First-principles data

| crystal | symmetry | system | theory | remark | result |
|---|---|---|---|---|---|
| NbTa2Se2Te4 | Cm, monoclinic | neutral Nb-on-Te antisite (Nb_Te) (site 2 of 4), 27-atom cell | PBE+D3(BJ) | - | DOS within ~0.4 eV of E_F 0.464 states/eV per atom |
| Ni2PdPt3Fe2 | Cmmm, orthorhombic | Au incorporated on the Pt sublattice (Au_Pt) (next to 4 Fe, 4 Ni and 4 Pt), 8.33% Au | r2SCAN | - | DOS within ~0.4 eV of E_F 0.636 states/eV per atom; spin polarization ratio near the Fermi energy -58.77 %; total magnetization of the cell 40.68 Bohr magnetons; largest local magnetic moment (spin contribution) 3.501 Bohr magnetons |
| NbTiSi4 | F222, orthorhombic | Zr incorporated on the Nb sublattice (Zr_Nb), 1 in 6 | LDA | - | DOS within ~0.4 eV of E_F 0.272 states/eV per atom |
| Al5W | P6_322, hexagonal | neutral vacancy on the Al sublattice (V_Al) (site 2 of 3), 36-atom cell | PBEsol | - | DOS within ~0.4 eV of E_F 0.259 states/eV per atom |
| Sc2YN3 | P-3m1, trigonal | neutral H in an interstitial position (H_i), 36-atom cell | PBEsol | - | DOS within ~0.4 eV of E_F 0.067 states/eV per atom |
| Al3Ag | Cmmm, orthorhombic | - | PBEsol | - | DOS within ~0.4 eV of E_F 0.358 states/eV per atom |
| Mo3ReS8 | Pmm2 | neutral Mo vacancy (site 3 of 3), 24-atom cell | rev-vdW-DF2 | - | DOS within ~0.4 eV of E_F 0.618 states/eV per atom |
| AuCu3-type Pb3La | - | - | PBE | doubtful: the average over energy may be far from the value at the Fermi level itself, and can even change the other way | DOS within ~0.4 eV of E_F 0.641 states/eV per atom |
| MoSTe | P3m1, trigonal | Bi incorporated on the S sublattice (Bi_S) (site 2 of 4), 25% Bi | LDA | - | DOS within ~0.4 eV of E_F 0.289 states/eV per atom |
| MoHfN2 | P-6m2, hexagonal | neutral vacancy on the Mo sublattice (V_Mo), 32-atom cell | SCAN | - | DOS within ~0.4 eV of E_F 0.448 states/eV per atom |
| Fe2Ni3 | R-3m | neutral Ni vacancy (next to 12 Ni), 35-atom cell | PBE | - | DOS within ~0.4 eV of E_F 1.214 states/eV per atom; spin polarization ratio near the Fermi energy -49.13 %; total magnetization of the cell 48.26 Bohr magnetons; largest local magnetic moment (spin contribution) 2.559 Bohr magnetons |
| NiCoSi2 | Pmn2_1, orthorhombic | - | rev-vdW-DF2 | - | DOS within ~0.4 eV of E_F 0.342 states/eV per atom |
| Co3NiSi4 | R3 | - | WC | - | DOS within ~0.4 eV of E_F 0.352 states/eV per atom |
| GaBNSb | R3m, rhombohedral | - | rev-vdW-DF2 | - | DOS within ~0.4 eV of E_F 0.128 states/eV per atom |
| Zr6CO | P312 | - | PBE | - | DOS within ~0.4 eV of E_F 0.785 states/eV per atom |
| CuAl5Ir | P-6m2, hexagonal | Au incorporated on the Al sublattice (Au_Al) (site 6 of 6), 3.33% Au | PW91 | - | DOS within ~0.4 eV of E_F 0.371 states/eV per atom |
| TaSiC2 | P6_3mc, hexagonal | vanadium incorporated on the Ta sublattice, 1 in 8 | PBE | - | DOS within ~0.4 eV of E_F 0.364 states/eV per atom |
| PtSeTe | P3m1, trigonal | Rh incorporated on the Pt sublattice (Rh_Pt), 1 in 9 | PBE+D3(BJ) | - | DOS within ~0.4 eV of E_F 0.300 states/eV per atom |
| InZr2C MAX phase | - | Al incorporated on the In sublattice (Al_In), 12.5% Al | LDA | - | DOS within ~0.4 eV of E_F 0.341 states/eV per atom |
| Ti3TaNb2C6 | P2/m | - | PBEsol | - | DOS within ~0.4 eV of E_F 0.295 states/eV per atom; formation energy referenced to the P2/m phases of TiTaC2 and TiNbC2 0.393 meV per atom |
| PtZrS2Te2 | Pm, monoclinic | Br incorporated on the Te sublattice (Br_Te) (next to 2 Pt and 1 Zr), 1 in 8 | PBE | - | DOS within ~0.4 eV of E_F 0.280 states/eV per atom |
| NiPdGeSi | P2_1/m, monoclinic | neutral vacancy on the Ni sublattice (V_Ni), 32-atom cell | r2SCAN | - | DOS within ~0.4 eV of E_F 0.314 states/eV per atom |
| ordered Mg0.625Hg0.375 | P6_3/mcm, hexagonal | neutral Hg-on-Mg antisite (Hg_Mg) (5-fold site), 32-atom cell | SCAN | - | DOS within ~0.4 eV of E_F 0.286 states/eV per atom |
| SnCuAg2 | P2_1/m, monoclinic | Pb incorporated on the Ag sublattice (Pb_Ag) (11-fold site), under -1.2% of biaxial strain in the (001) plane (on the ordered crystal's own axes), 25% Pb | PBE | - | DOS within ~0.4 eV of E_F 0.328 states/eV per atom |
| CoCuO4 | Cmmm | Au substituting for Cu, 1 in 4 | PBEsol | - | DOS within ~0.4 eV of E_F 0.678 states/eV per atom; spin polarization ratio near the Fermi energy -25.15 %; total magnetization of the cell 7.628 Bohr magnetons; largest local magnetic moment (spin contribution) 0.955 Bohr magnetons |
| Al8Co2PtNi | P422, tetragonal | - | PBE | - | DOS within ~0.4 eV of E_F 0.505 states/eV per atom; formation energy referenced to the I422 phases of PtCoAl4 and NiCoAl4 -1.527 meV per atom |
| VFe2N3 | P3m1, trigonal | neutral vacancy on the vanadium sublattice (v_V), 24-atom cell | PBEsol | doubtful | DOS within ~0.4 eV of E_F 0.573 states/eV per atom |
| ordered Zr0.5Ti0.5W6 | Cmmm, orthorhombic | - | LDA | - | DOS within ~0.4 eV of E_F 0.601 states/eV per atom |
| face-centered cubic palladium | - | neutral Pd vacancy (V_Pd), 27-atom cell | PBE | doubtful | DOS within ~0.4 eV of E_F 1.560 states/eV per atom |
| titanium ditelluride | C2/m, monoclinic | - | r2SCAN+rVV10 | - | DOS within ~0.4 eV of E_F 0.412 states/eV per atom |
| PdTiZr2Si4 | Pm, monoclinic | - | revPBE | - | DOS within ~0.4 eV of E_F 0.551 states/eV per atom |
| Sn2Zn3Pt3 | Pmm2, orthorhombic | Al incorporated on the Zn sublattice (Al_Zn) (site 1 of 2), 8.33% Al | PBEsol | - | DOS within ~0.4 eV of E_F 0.300 states/eV per atom |